formula & case & functional & remark & change in adsorption energy from the clean surface (positive if weaker) [eV] \\
\hline
Ni(CO)₄ adsorbed on the CH₃-precovered (3.2 nm⁻²), Al/Ni-terminated NiAl(110) surface & surface cell area 0.94 nm² & RPBE//rev-vdW-DF2 & the same calculation in rev-vdW-DF2 missed its lab check on clean surfaces; it may split as it lands & 0.19 \\
HCOOH coadsorbed with EtCp on Ir(111) (EtCp preadsorbed at 1.2 nm⁻²) & surface cell area 1.61 nm² & r²SCAN+rVV10//rev-vdW-DF2 & the same calculation in rev-vdW-DF2 missed its lab check on clean surfaces; the clean surface's cell may differ in width & 0.11 \\
SiH3SiHSiH3 adsorbed on Co/Si-terminated CoSi(100) precovered with 3.2 Me-amd per nm² & 1.56 nm² cell, Me-amd: N,N'-dimethylacetamidinate & optB88-vdW//rev-vdW-DF2 & the same calculation in rev-vdW-DF2 missed its lab check on clean surfaces; the layer has a lower arrangement that the search missed; the clean surface's cell may differ in width & 3.33 \\
SiCl adsorbed on F-precovered (14.8 nm⁻²) Si-terminated Mo₃Si(110) & surface cell area 1.35 nm² & rev-vdW-DF2 & this method missed its lab check on clean surfaces; the surface itself rearranges; the layer rearranges into a higher form than its reference, and a lower one may exist; the layer has a lower arrangement that the search missed; may include a further rebuilding of the surface; the clean surface was searched harder than the layer & 0.81 \\
Ta(CH₃)₃Cl₂ adsorbed on H-precovered (13.8 nm⁻²) Si-terminated TaSi₂(10-12) & surface cell area 1.53 nm² & rev-vdW-DF2 & this method missed its lab check on clean surfaces; it binds differently on the clean surface & 0.66 \\
Si₂Cl₆ adsorbed on Co-precovered (5.4 nm⁻²) Si-terminated CoSi₂(111) & surface cell area 1.12 nm² & RPBE//rev-vdW-DF2 & the same calculation in rev-vdW-DF2 missed its lab check on clean surfaces; it binds differently on the clean surface & -0.04 \\
TiF₄ adsorbed on F-precovered (15.0 nm⁻²) Al-terminated Al₃Ti(110) & surface cell area 1.4 nm² & rev-vdW-DF2 & this method missed its lab check on clean surfaces; the surface itself rearranges; an adsorbed state may be short-lived; the layer has a lower arrangement that the search missed; may include a further rebuilding of the surface; it binds differently on the clean surface & 2.01 \\
H₂ adsorbate on the IrAl(110) slab with mixed Al–Ir termination and a pre-existing Cl adlayer of 8.8 atoms/nm² & surface cell area 1.02 nm² & optB88-vdW//rev-vdW-DF2 & the same calculation in rev-vdW-DF2 missed its lab check on clean surfaces; it may split as it lands & -0.01 \\